Task: estimate the HSE12s result for a (100) slab of BaSr₂Ga₂Si₂ (Immm, no. 71) (10.4 Å film).
Answer: theoretical electronic band gap 0.00 eV

Task: estimate the HISS+SOC result for the (11-20) surface of Ca2AsI (R-3m) (8.7 Å film).
Answer: theoretical electronic band gap 2.08 eV

Q: What does HISS give for a (110)-oriented slab of Ti₄IrCu (about 8 Å thick, with Au for the outermost Cu)?
A: The theoretical electronic band gap is 0.00 eV.

Task: estimate the HSE06 result for SrAcO₂I (I4mm, no. 107).
Answer: theoretical electronic band gap 4.40 eV

Task: estimate the HSE06 result for a (010) slab of AgGaSTe (Cc, no. 9) (4.2 Å film).
Answer: theoretical electronic band gap 2.95 eV

Task: estimate the HSE06 result for a (100) slab of CaNi₄Sb₂ (P4₂/mnm, no. 136) (11.3 Å film).
Answer: theoretical electronic band gap 0.00 eV

Q: What does PBEsol+SOC give for the (111) surface of Hf2Co6B (Fm-3m) (4.3 Å film)?
A: The theoretical electronic band gap is 0.00 eV.

Task: estimate the vdW-DF-cx result for Hf₃NbCN₂ (Imm2, no. 44).
Answer: theoretical electronic band gap 0.00 eV

Q: What does mBJ give for CuAuB₂S₄ (P1, no. 1)?
A: The theoretical electronic band gap is 1.35 eV.

Task: estimate the LDA result for a (001)-oriented slab of Ta₃Mo₄ (about 11 Å thick ({100} on the underlying cubic axes)).
Answer: theoretical electronic band gap 0.00 eV

Q: What does HSE06 give for a (001) slab of La₂PdIn₂ (C2/m, no. 12) (11.3 Å film)?
A: The theoretical electronic band gap is 0.00 eV.

Q: What does HSE06 give for a (001) slab of RuNbO₄ (P-42₁m, no. 113) (11.5 Å film) (remark: doubtful)?
A: The theoretical electronic band gap is 0.43 eV.